r²SCAN+D3(BJ) gives Hf3TiN4Br4 (Pm) a heat of formation of -1.93 eV atom⁻¹.
PET-MAD-S 1.6 (machine-learned potential) predicts that Al2BiSe (#166) has a heat of formation of -0.11 eV atom⁻¹.
WC predicts that SrGaAlTe2S2 (#30) has a heat of formation of -1.01 eV atom⁻¹.
SCAN+rVV10 predicts that Mg5Pd (#189) has a heat of formation of -0.28 eV atom⁻¹.
DFT-r2SCAN predicts that CaCu2Zn2 (#139) has a heat of formation of -0.16 eV atom⁻¹.
PET-OMat-S (machine-learned potential) predicts that cubic Laves phase Be2Cu has a heat of formation of -0.16 eV atom⁻¹.
DFT-r2SCAN gives Na2Tl3Br5 (#12) a heat of formation of -1.38 eV atom⁻¹.
DFT-HSE06 predicts that Mg3ScS4 (#65) has a heat of formation of -1.62 eV atom⁻¹.